Relaxed structures from a DFT study of an O vacancy near the interface of amorphous Al2O3 on monolayer MoS2

They can include metastable forms and reference structures, such as a clean host or a free molecule. Learned potentials proposed many of the starting structures, and made any amorphous part.

A periodic cell (Al60H8Mo16O93S32, charge +1, net moment 1 μB), relaxed in r2SCAN+rVV10:
209
Lattice="12.6898 0 0 0 10.9897 0 0 0 19.6064" pbc="T T T"
S 3.67 1.655 1.534
S 6.838 1.654 1.536
S 10.008 1.652 1.54
S 5.25 4.394 1.537
S 8.422 4.398 1.533
S 11.603 4.399 1.529
S 0.496 7.145 1.512
S 3.676 7.135 1.524
S 6.837 7.144 1.539
S 10 7.154 1.529
S 2.095 9.887 1.541
S 5.26 9.894 1.532
S 8.421 9.895 1.536
S 11.563 9.892 1.548
S 0.471 1.668 1.598
S 2.073 4.396 1.559
Mo 2.086 0.741 3.092
Mo 5.252 0.736 3.092
Mo 8.42 0.734 3.094
Mo 11.585 0.729 3.108
Mo 0.489 3.503 3.125
Mo 3.666 3.481 3.102
Mo 6.838 3.483 3.097
Mo 10.014 3.493 3.091
Mo 2.083 6.237 3.084
Mo 5.251 6.222 3.095
Mo 8.425 6.227 3.09
Mo 11.598 6.239 3.072
Mo 0.478 8.97 3.075
Mo 3.682 8.962 3.084
Mo 6.843 8.98 3.094
Mo 10 8.979 3.103
S 3.668 1.644 4.647
S 10.006 1.661 4.647
S 11.588 4.436 4.638
S 0.492 7.148 4.638
S 6.839 7.144 4.649
S 10.015 7.144 4.644
S 2.074 9.869 4.601
S 5.253 9.893 4.65
S 0.491 1.65 4.664
S 6.835 1.651 4.656
S 2.086 4.42 4.663
S 5.252 4.393 4.659
S 8.427 4.398 4.655
S 3.668 7.14 4.651
S 8.42 9.896 4.663
S 11.597 9.884 4.657
H 1.942 10.659 6.58
H 8.297 7.03 6.756
H 8.972 2.01 7.054
H 3.168 2.328 7.308
O 11.345 3.518 7.327
O 2.199 2.638 7.361
O 2.239 10.918 7.466
O 11.62 6.591 7.687
O 8.486 6.911 7.7
O 10.508 9.157 7.66
O 12.302 0.653 7.829
O 9.391 1.654 7.844
O 4.678 2.046 7.775
O 0.717 8.906 7.861
O 6.611 4.562 7.982
Al 11.182 2.027 8.14
O 3.818 4.797 8.097
Al 11.969 4.9 8.111
O 1.038 5.348 8.054
Al 1.294 1.321 8.235
Al 10.199 7.558 8.179
Al 11.96 9.882 8.212
Al 0.736 7.151 8.289
O 2.693 7.582 8.305
Al 5.214 3.618 8.381
O 4.507 9.898 8.428
Al 2.164 4.065 8.465
Al 2.484 9.383 8.46
Al 7.09 6.083 8.569
O 5.582 7.142 8.572
Al 5.119 0.616 8.681
Al 3.922 6.425 8.749
O 6.789 1.094 9.124
O 0.468 2.774 9.229
Al 8.511 1.419 9.387
Al 5.49 8.734 9.359
O 2.321 1.106 9.676
O 10.832 1.938 9.911
O 11.541 4.838 9.851
O 10.081 7.217 9.891
O 0.213 7.314 10.004
O 11.99 9.912 10.004
O 9.333 0.053 10.149
O 5.231 3.421 10.186
O 2.6 3.777 10.156
O 6.855 9.363 10.223
O 2.145 9.644 10.243
O 7.577 6.191 10.276
O 4.832 0.555 10.5
O 3.672 6.187 10.518
O 7.99 2.587 10.634
Al 11.772 3.272 10.649
Al 1.599 2.4 10.656
Al 11.502 6.404 10.748
Al 11.188 0.305 10.798
Al 6.168 1.945 10.826
O 4.634 8.581 10.897
Al 0.547 8.857 10.896
Al 3.104 0.146 10.952
Al 3.957 4.478 11.095
Al 8.202 10.11 11.055
Al 8.899 7.14 11.283
O 0.114 0.936 11.402
Al 3.379 7.589 11.625
Al 6.796 5.616 11.729
Al 5.614 9.96 11.738
O 0.471 3.259 11.844
O 9.121 8.83 11.806
O 7.048 0.175 11.998
O 10.542 3.524 12.021
Al 8.826 3.122 12.055
O 10.18 6.218 12.116
O 2.596 1.694 12.152
O 1.719 7.947 12.15
O 5.294 4.976 12.277
O 12.523 5.715 12.26
O 12.005 8.425 12.312
O 3.899 10.365 12.435
O 10.604 10.847 12.492
O 5.859 2.283 12.604
O 2.835 4.429 12.641
O 7.68 4.332 12.673
O 7.68 6.8 12.709
Al 0.728 1.56 12.92
Al 10.491 9.126 12.958
Al 0.97 4.456 13.093
Al 10.922 4.922 13.09
Al 0.409 7.191 13.138
O 8.803 1.817 13.215
O 6.21 9.049 13.195
O 3.986 7.167 13.313
Al 7.07 1.241 13.588
Al 3.18 2.743 13.614
Al 6.048 3.817 13.626
Al 10.313 1.064 13.715
O 1.421 0.073 13.814
Al 3.161 10.872 13.89
Al 3.328 5.648 14.006
Al 8.109 5.697 14.015
O 11.989 1.575 14.106
O 1.463 2.888 14.148
O 1.506 5.919 14.153
Al 4.907 8.421 14.162
O 12.159 4.361 14.322
O 9.601 4.743 14.318
O 4.339 3.927 14.445
O 9.467 8.696 14.43
O 3.752 1.353 14.678
O 12.012 7.159 14.684
Al 7.492 9.167 14.731
O 6.857 2.652 14.795
O 6.535 5.252 14.845
O 6.933 10.935 14.822
O 3.703 9.551 14.956
O 11.735 9.782 14.976
Al 0.284 10.974 15.137
O 9.787 0.442 15.228
Al 12.605 2.859 15.399
O 6.043 8.22 15.494
O 8.521 6.612 15.621
Al 0.045 5.652 15.678
Al 10.225 7.142 15.662
O 3.637 5.913 15.799
Al 12.547 8.421 16.028
Al 10.052 9.797 16.018
Al 9.87 4.349 16.057
Al 4.581 4.446 16.165
O 1.188 9.654 16.21
O 0.51 1.333 16.287
O 10.776 2.845 16.278
Al 4.12 1.523 16.423
O 10.981 5.658 16.405
O 8.254 9.619 16.417
Al 7.093 2.707 16.524
O 0.72 4.142 16.479
Al 7.22 5.716 16.473
Al 2.912 9.596 16.529
O 0.949 7.029 16.602
Al 7.098 0.012 16.656
Al 9.91 1.373 16.707
O 3.513 3.15 16.849
O 8.193 4.193 16.799
O 10.885 8.34 16.769
O 5.788 1.407 16.918
O 8.209 1.445 17.129
Al 2.622 6.664 17.109
O 3.047 0.281 17.205
Al 5.519 8.065 17.166
O 3.64 8.177 17.322
O 10.594 10.962 17.503
Al 2.049 3.899 17.609
O 6.176 6.525 17.583
Al 1.392 0.849 17.709
O 5.941 9.778 17.669
H 11.368 10.815 18.081
O 2.608 5.383 18.241
O 1.623 2.428 18.55
H 5.522 10.164 18.45
O 0.374 10.844 18.665
H 0.669 10.165 19.275
H 1.142 2.455 19.399

A periodic cell (Al60H8Mo16O93S32, charge +2), relaxed in r2SCAN+rVV10:
209
Lattice="12.6898 0 0 0 10.9897 0 0 0 19.6064" pbc="T T T"
S 3.799 1.658 1.53
S 6.969 1.657 1.531
S 10.14 1.655 1.532
S 5.38 4.395 1.531
S 8.556 4.397 1.529
S 11.734 4.402 1.527
S 0.624 7.147 1.512
S 3.804 7.138 1.519
S 6.967 7.145 1.529
S 10.133 7.154 1.524
S 2.221 9.89 1.537
S 5.389 9.899 1.523
S 8.554 9.898 1.527
S 11.694 9.89 1.544
S 0.61 1.676 1.578
S 2.206 4.4 1.554
Mo 2.214 0.744 3.087
Mo 5.382 0.74 3.085
Mo 8.552 0.736 3.087
Mo 11.718 0.732 3.095
Mo 0.621 3.503 3.118
Mo 3.797 3.484 3.097
Mo 6.969 3.486 3.091
Mo 10.146 3.493 3.088
Mo 2.212 6.241 3.08
Mo 5.38 6.224 3.087
Mo 8.558 6.228 3.082
Mo 11.728 6.24 3.072
Mo 0.608 8.971 3.074
Mo 3.812 8.965 3.077
Mo 6.974 8.985 3.083
Mo 10.129 8.979 3.096
S 3.796 1.646 4.643
S 6.967 1.653 4.649
S 10.14 1.659 4.641
S 8.559 4.4 4.65
S 11.722 4.433 4.637
S 3.799 7.144 4.645
S 6.969 7.148 4.637
S 10.14 7.146 4.641
S 0.621 7.15 4.639
S 2.207 9.872 4.599
S 5.385 9.895 4.64
S 0.618 1.651 4.655
S 2.217 4.422 4.657
S 5.383 4.397 4.652
S 8.549 9.898 4.654
S 11.724 9.888 4.65
H 1.922 10.687 6.572
H 8.222 7.046 6.783
H 8.874 1.974 7.055
H 3.106 2.318 7.316
O 11.28 3.514 7.327
O 2.14 2.633 7.373
O 2.175 10.924 7.477
O 11.558 6.586 7.702
O 8.43 6.913 7.722
O 10.441 9.152 7.669
O 12.232 0.65 7.824
O 9.316 1.649 7.846
O 4.628 2.051 7.784
O 0.654 8.902 7.87
O 6.577 4.558 8.021
O 0.976 5.342 8.046
Al 11.105 2.018 8.126
O 3.782 4.806 8.084
Al 11.905 4.891 8.111
Al 1.218 1.321 8.244
Al 10.138 7.554 8.192
Al 11.896 9.881 8.202
Al 0.668 7.144 8.281
O 2.64 7.584 8.288
Al 5.17 3.619 8.383
Al 2.132 4.085 8.432
Al 2.418 9.38 8.448
O 4.465 9.909 8.41
Al 7.042 6.085 8.592
O 5.54 7.148 8.574
Al 5.08 0.618 8.674
Al 3.878 6.439 8.728
O 6.743 1.118 9.149
O 0.381 2.748 9.248
Al 5.44 8.747 9.341
Al 8.476 1.435 9.415
O 2.245 1.097 9.691
O 10.738 1.928 9.906
O 11.467 4.823 9.855
O 10.013 7.208 9.912
O 0.147 7.297 10.003
O 11.927 9.908 10
O 2.534 3.79 10.128
O 9.275 0.042 10.164
O 5.165 3.428 10.195
O 6.796 9.374 10.22
O 2.103 9.619 10.247
O 7.506 6.194 10.32
O 4.78 0.555 10.498
O 3.616 6.21 10.499
Al 1.547 2.417 10.647
Al 11.702 3.249 10.638
O 7.929 2.589 10.682
Al 11.431 6.389 10.745
Al 11.117 0.292 10.802
Al 6.104 1.951 10.816
O 4.579 8.609 10.88
Al 0.473 8.849 10.88
Al 3.052 0.143 10.951
Al 3.882 4.5 11.067
Al 8.142 10.101 11.057
Al 8.829 7.119 11.297
O 0.028 0.908 11.433
Al 3.288 7.641 11.57
Al 5.561 9.965 11.724
O 0.401 3.245 11.84
Al 6.718 5.613 11.76
O 9.02 8.803 11.827
O 7.005 0.161 12.02
O 10.474 3.494 12.043
Al 8.759 3.102 12.109
O 10.079 6.18 12.142
O 1.629 7.948 12.144
O 2.549 1.718 12.155
O 5.221 4.96 12.281
O 12.429 5.7 12.258
O 11.91 8.398 12.288
O 3.86 10.383 12.447
O 10.519 10.825 12.505
O 5.792 2.246 12.613
O 2.74 4.463 12.598
O 7.581 4.307 12.753
O 7.581 6.767 12.792
Al 0.678 1.552 12.92
Al 10.411 9.099 12.938
Al 0.889 4.456 13.069
Al 10.855 4.897 13.1
Al 0.316 7.189 13.122
O 3.917 7.213 13.249
O 6.167 9.056 13.198
O 8.742 1.808 13.288
Al 7.011 1.194 13.596
Al 3.116 2.806 13.603
Al 5.933 3.759 13.605
Al 10.278 1.043 13.737
O 1.417 0.11 13.848
Al 3.212 5.713 13.926
Al 3.163 10.95 13.905
Al 8.039 5.632 14.044
O 11.954 1.564 14.13
O 1.41 2.907 14.136
O 1.409 5.931 14.126
Al 4.838 8.442 14.136
O 12.096 4.349 14.34
O 4.244 4.046 14.416
O 9.53 4.689 14.354
O 9.44 8.636 14.431
O 3.753 1.456 14.684
O 11.933 7.141 14.674
Al 7.446 9.127 14.707
O 6.739 2.621 14.829
O 6.909 10.903 14.864
O 6.384 5.141 15.032
O 3.718 9.622 14.969
O 11.728 9.776 14.996
Al 0.275 10.979 15.165
O 9.78 0.405 15.257
Al 12.622 2.863 15.401
O 5.993 8.144 15.471
Al 10.212 7.116 15.638
Al 0.02 5.65 15.663
O 3.535 6.123 15.689
O 8.473 6.556 15.658
Al 4.704 4.86 16.018
Al 12.514 8.436 16.031
Al 10.038 9.752 16.018
Al 9.874 4.298 16.078
O 1.186 9.664 16.213
O 0.502 1.356 16.305
O 10.775 2.814 16.328
Al 4.207 1.669 16.415
O 0.813 4.164 16.437
O 10.946 5.628 16.412
O 8.238 9.53 16.409
Al 7.205 2.526 16.5
Al 7.264 5.656 16.534
Al 2.909 9.7 16.532
O 0.864 7.044 16.588
Al 9.98 1.305 16.749
Al 7.098 10.887 16.707
O 8.136 4.101 16.835
O 10.851 8.302 16.766
O 3.867 3.413 16.859
O 5.847 1.38 16.975
Al 2.531 6.765 17.074
Al 5.373 7.954 17.099
O 3.081 0.407 17.15
O 8.272 1.317 17.169
O 5.794 6.183 17.329
O 3.573 8.24 17.325
Al 2.221 4.002 17.525
O 10.65 10.888 17.518
Al 1.437 0.942 17.716
O 5.943 9.609 17.691
H 11.423 10.739 18.095
O 2.636 5.502 18.204
O 1.81 2.529 18.471
H 5.594 9.933 18.537
O 0.476 10.883 18.662
H 1.499 2.616 19.39
H 0.8 10.323 19.37

A periodic cell (Al60H8Mo16O93S32), relaxed in r2SCAN+rVV10:
209
Lattice="12.6898 0 0 0 10.9897 0 0 0 19.6064" pbc="T T T"
S 3.596 1.669 1.524
S 6.762 1.668 1.523
S 9.933 1.666 1.528
S 5.173 4.409 1.525
S 8.346 4.413 1.52
S 11.53 4.411 1.518
S 0.424 7.158 1.5
S 3.601 7.15 1.516
S 6.761 7.159 1.528
S 9.925 7.169 1.517
S 2.024 9.9 1.529
S 5.183 9.905 1.524
S 8.346 9.908 1.524
S 11.492 9.908 1.533
S 0.394 1.682 1.592
S 1.997 4.406 1.551
Mo 5.178 0.75 3.082
Mo 8.344 0.749 3.082
Mo 11.51 0.742 3.098
Mo 2.011 0.753 3.081
Mo 0.413 3.516 3.119
Mo 3.591 3.495 3.093
Mo 6.762 3.497 3.085
Mo 9.937 3.508 3.079
Mo 2.009 6.248 3.074
Mo 5.177 6.236 3.085
Mo 8.35 6.242 3.078
Mo 11.524 6.252 3.06
Mo 0.405 8.986 3.061
Mo 3.606 8.976 3.079
Mo 6.768 8.993 3.086
Mo 9.927 8.995 3.09
S 3.595 1.656 4.636
S 6.761 1.666 4.644
S 9.928 1.676 4.635
S 5.178 4.407 4.649
S 8.351 4.413 4.643
S 11.509 4.45 4.629
S 0.417 7.163 4.625
S 3.592 7.152 4.642
S 6.765 7.157 4.641
S 9.941 7.159 4.63
S 1.996 9.884 4.592
S 5.179 9.908 4.642
S 11.524 9.898 4.644
S 0.417 1.663 4.656
S 2.012 4.433 4.656
S 8.347 9.911 4.651
H 1.967 10.628 6.586
H 8.345 6.993 6.75
H 9.058 2.011 7.067
H 3.213 2.322 7.304
O 11.383 3.515 7.328
O 2.241 2.629 7.353
O 2.29 10.902 7.459
O 11.658 6.587 7.681
O 8.523 6.896 7.697
O 10.553 9.152 7.651
O 12.353 0.642 7.83
O 4.715 2.029 7.766
O 9.459 1.647 7.862
O 0.759 8.899 7.857
O 6.636 4.555 7.979
O 3.847 4.783 8.101
Al 12.007 4.899 8.111
O 1.076 5.343 8.055
Al 1.347 1.307 8.229
Al 11.255 2.031 8.171
Al 10.236 7.554 8.176
Al 12.003 9.873 8.218
Al 0.782 7.146 8.294
O 2.731 7.57 8.312
Al 5.244 3.602 8.385
O 4.544 9.878 8.445
Al 2.192 4.049 8.475
Al 2.532 9.375 8.473
Al 7.123 6.071 8.577
O 5.614 7.129 8.585
Al 5.152 0.602 8.687
Al 3.955 6.408 8.765
O 6.826 1.064 9.111
O 0.505 2.766 9.209
Al 8.541 1.396 9.383
Al 5.527 8.716 9.388
O 2.368 1.104 9.669
O 11.582 4.842 9.849
O 10.887 1.933 9.935
O 10.123 7.226 9.885
O 0.256 7.316 10.004
O 12.03 9.905 10.006
O 9.371 0.044 10.156
O 5.256 3.389 10.179
O 2.627 3.761 10.163
O 6.899 9.336 10.245
O 2.176 9.652 10.242
O 7.623 6.182 10.273
O 4.866 0.545 10.502
O 3.702 6.16 10.525
O 8.023 2.573 10.619
Al 1.62 2.381 10.659
Al 11.795 3.288 10.67
Al 11.234 0.295 10.81
Al 6.202 1.928 10.842
Al 11.546 6.413 10.751
O 4.666 8.553 10.921
Al 0.596 8.854 10.909
Al 3.138 0.147 10.961
Al 3.992 4.451 11.112
Al 8.244 10.103 11.079
Al 8.946 7.152 11.289
O 0.174 0.923 11.396
Al 6.848 5.61 11.738
Al 3.437 7.535 11.665
O 0.5 3.253 11.842
O 9.187 8.838 11.827
Al 5.644 9.941 11.768
O 7.073 0.165 12.002
Al 8.854 3.124 12.042
O 10.568 3.542 12.02
O 10.242 6.236 12.102
O 2.624 1.679 12.152
O 1.777 7.935 12.153
O 5.338 4.964 12.259
O 12.578 5.715 12.257
O 12.067 8.431 12.321
O 3.928 10.359 12.438
O 10.653 10.848 12.497
O 5.892 2.284 12.607
O 7.731 4.333 12.656
O 2.877 4.404 12.653
O 7.738 6.812 12.688
Al 0.766 1.552 12.925
Al 10.557 9.13 13.006
Al 1.015 4.445 13.101
Al 10.957 4.942 13.092
Al 0.469 7.181 13.146
O 8.836 1.812 13.188
O 6.221 9.022 13.213
O 4.022 7.114 13.355
Al 7.1 1.255 13.608
Al 3.22 2.728 13.634
Al 10.334 1.067 13.71
Al 6.09 3.828 13.656
O 1.431 0.049 13.814
Al 3.171 10.84 13.893
Al 8.141 5.741 14.033
O 12.012 1.57 14.095
O 1.488 2.872 14.146
Al 3.393 5.583 14.083
O 1.555 5.894 14.17
Al 4.924 8.389 14.192
O 12.188 4.361 14.312
O 9.644 4.8 14.311
O 4.37 3.904 14.473
O 9.486 8.687 14.456
O 3.754 1.315 14.678
O 12.07 7.166 14.677
O 6.903 2.645 14.797
O 6.581 5.291 14.765
Al 7.501 9.164 14.764
O 6.954 10.926 14.807
O 11.735 9.777 14.938
O 3.678 9.505 14.954
Al 0.278 10.975 15.126
O 9.787 0.453 15.218
Al 12.601 2.857 15.398
O 6.05 8.239 15.523
Al 0.07 5.656 15.675
O 8.499 6.619 15.655
Al 10.187 7.155 15.71
O 3.677 5.827 15.874
Al 9.886 4.373 16.049
Al 12.558 8.403 16.009
Al 10.053 9.821 16.029
O 10.785 2.852 16.244
O 1.164 9.658 16.242
O 0.51 1.325 16.277
Al 4.669 4.327 16.294
Al 4.09 1.481 16.429
O 11.007 5.684 16.403
O 8.264 9.65 16.433
O 0.701 4.136 16.483
Al 7.152 5.633 16.495
Al 2.901 9.552 16.535
Al 7.086 0.053 16.647
Al 6.97 2.813 16.566
O 0.986 7.028 16.609
Al 9.846 1.421 16.684
O 3.431 3.076 16.848
O 8.265 4.205 16.789
O 10.907 8.365 16.774
O 5.745 1.331 16.898
O 8.155 1.502 17.122
Al 2.657 6.617 17.133
O 3.026 0.233 17.22
Al 5.566 8.082 17.207
O 3.656 8.155 17.34
O 10.57 0.027 17.493
Al 2.025 3.87 17.61
Al 1.376 0.821 17.702
O 6.292 6.606 17.654
O 5.969 9.789 17.703
H 11.342 10.903 18.078
O 2.558 5.349 18.286
H 5.467 10.225 18.402
O 1.563 2.403 18.556
O 0.356 10.874 18.729
H 0.536 9.97 18.989
H 1.043 2.433 19.379

A periodic cell (Al60H8Mo16O93S32, charge +2), relaxed in r2SCAN+rVV10:
209
Lattice="12.6898 0 0 0 10.9897 0 0 0 19.6064" pbc="T T T"
S 3.671 1.568 1.54
S 6.843 1.568 1.539
S 10.011 1.565 1.547
S 5.255 4.309 1.538
S 8.427 4.311 1.536
S 11.607 4.313 1.531
S 0.498 7.064 1.514
S 3.682 7.052 1.523
S 6.842 7.058 1.54
S 10.004 7.069 1.53
S 2.096 9.804 1.547
S 5.265 9.809 1.531
S 8.426 9.811 1.538
S 0.468 1.573 1.623
S 2.076 4.312 1.56
S 11.569 9.81 1.552
Mo 8.422 0.648 3.1
Mo 11.582 0.64 3.122
Mo 2.092 0.653 3.104
Mo 5.256 0.65 3.094
Mo 0.492 3.419 3.129
Mo 3.671 3.397 3.103
Mo 6.842 3.398 3.099
Mo 10.017 3.407 3.095
Mo 5.255 6.138 3.095
Mo 8.429 6.142 3.091
Mo 2.087 6.156 3.082
Mo 11.602 6.154 3.074
Mo 0.481 8.886 3.081
Mo 3.687 8.876 3.085
Mo 6.847 8.894 3.094
Mo 10.004 8.894 3.104
S 11.592 4.352 4.638
S 0.496 7.063 4.641
S 10.017 7.059 4.645
S 2.081 9.778 4.609
S 5.258 9.806 4.65
S 0.493 1.568 4.673
S 3.676 1.561 4.652
S 6.838 1.566 4.659
S 10.004 1.577 4.657
S 2.091 4.341 4.66
S 5.256 4.31 4.66
S 8.43 4.314 4.658
S 3.673 7.056 4.651
S 6.843 7.059 4.651
S 8.422 9.808 4.664
S 11.598 9.793 4.665
H 1.942 10.682 6.542
H 8.295 7.069 6.767
H 8.988 2.058 7.077
H 3.157 2.364 7.295
O 2.188 2.664 7.344
O 11.337 3.537 7.339
O 2.228 10.936 7.434
O 11.596 6.617 7.705
O 8.479 6.949 7.712
O 10.481 9.191 7.718
O 12.295 0.675 7.837
O 4.668 2.114 7.825
O 9.397 1.69 7.867
O 0.688 8.931 7.872
O 6.609 4.605 8.008
O 1.018 5.375 8.048
O 3.818 4.844 8.08
Al 11.948 4.923 8.116
Al 1.288 1.339 8.208
Al 11.188 2.053 8.162
Al 10.179 7.584 8.205
Al 11.943 9.914 8.233
Al 0.702 7.173 8.283
O 2.679 7.614 8.262
Al 5.21 3.682 8.409
Al 2.163 4.106 8.421
Al 2.449 9.403 8.427
O 4.51 9.953 8.422
O 5.594 7.216 8.532
Al 7.082 6.134 8.569
Al 5.116 0.657 8.665
Al 3.94 6.49 8.679
O 6.787 1.144 9.126
O 0.463 2.789 9.233
Al 8.52 1.437 9.397
Al 5.488 8.789 9.351
O 2.319 1.107 9.646
O 10.855 1.954 9.941
O 11.528 4.843 9.858
O 10.046 7.217 9.918
O 0.185 7.326 10.006
O 12.017 9.96 10.03
O 2.607 3.785 10.104
O 9.34 0.084 10.171
O 6.841 9.422 10.247
O 2.149 9.637 10.227
O 5.262 3.538 10.264
O 7.516 6.219 10.296
O 4.831 0.614 10.494
O 3.752 6.272 10.456
Al 1.609 2.408 10.629
O 7.98 2.591 10.668
Al 11.81 3.29 10.667
Al 11.247 0.354 10.83
Al 6.179 1.965 10.787
Al 11.466 6.406 10.757
Al 3.104 0.123 10.896
O 4.616 8.659 10.889
Al 0.534 8.858 10.9
Al 3.871 4.579 11.049
Al 8.213 10.139 11.065
Al 8.861 7.147 11.306
O 0.193 1.009 11.433
Al 3.357 7.641 11.602
Al 6.744 5.607 11.738
Al 5.627 9.985 11.734
O 9.102 8.844 11.82
O 0.546 3.307 11.871
O 7.045 0.247 12.004
O 10.57 3.501 12.04
O 2.698 1.736 12.098
Al 8.849 3.131 12.069
O 10.099 6.178 12.147
O 12.448 5.734 12.239
O 1.697 7.986 12.157
O 11.971 8.435 12.313
O 5.226 5.053 12.442
O 3.91 10.441 12.439
O 2.765 4.836 12.489
O 10.643 10.881 12.503
O 5.694 2.248 12.64
O 7.607 4.285 12.653
O 7.629 6.789 12.719
Al 0.845 1.674 12.949
Al 1.045 4.594 13.03
Al 10.475 9.158 12.969
Al 10.924 4.909 13.109
Al 0.357 7.209 13.148
O 8.825 1.819 13.23
O 6.26 9.125 13.197
Al 3.988 2.193 13.255
O 4.071 7.264 13.259
Al 7.145 1.187 13.623
Al 10.367 1.097 13.729
Al 3.849 5.571 13.719
O 1.448 0.134 13.814
Al 6.086 3.839 13.752
Al 3.118 10.696 13.934
Al 8.14 5.697 13.996
O 12.056 1.613 14.108
O 1.59 3.025 14.198
O 4.243 3.67 14.244
O 1.273 6.002 14.171
Al 4.995 8.441 14.159
O 9.565 4.651 14.313
O 12.125 4.33 14.355
O 9.415 8.81 14.425
O 3.907 1.12 14.678
O 11.862 7.189 14.699
O 6.871 2.605 14.789
O 6.56 5.244 14.833
Al 7.564 9.182 14.76
O 6.972 10.938 14.885
O 3.706 9.424 14.962
O 11.741 9.796 14.982
Al 0.295 10.988 15.127
O 9.837 0.484 15.25
Al 2.73 3.855 15.333
Al 12.582 2.868 15.412
O 3.358 5.569 15.509
O 6.122 8.195 15.485
Al 0.065 5.692 15.584
O 8.577 6.583 15.602
Al 10.276 7.1 15.75
Al 12.55 8.423 16.038
Al 10.073 9.805 16.026
Al 9.862 4.331 16.061
O 1.215 9.639 16.146
O 0.541 1.341 16.288
O 10.812 2.851 16.337
Al 4.155 1.432 16.439
O 0.968 4.151 16.387
O 11.007 5.601 16.442
Al 7.216 5.744 16.44
Al 7.185 2.622 16.507
Al 2.918 9.479 16.541
O 8.289 9.617 16.48
O 0.945 7.023 16.578
Al 7.134 10.965 16.725
Al 9.978 1.357 16.76
O 3.231 2.911 16.757
O 8.127 4.163 16.779
O 10.892 8.353 16.801
Al 2.648 6.503 16.924
O 5.825 1.479 16.962
O 3.093 0.17 17.213
O 8.266 1.403 17.169
O 3.686 8.007 17.192
Al 5.557 8.024 17.158
O 10.653 10.942 17.525
O 6.276 6.543 17.614
O 5.902 9.773 17.648
Al 1.444 0.814 17.695
Al 2.07 3.844 17.832
H 11.435 10.768 18.088
O 2.643 5.377 18.226
H 5.539 10.107 18.482
O 1.55 2.361 18.64
O 0.43 10.758 18.604
H 0.716 10.162 19.3
H 1.065 2.287 19.493
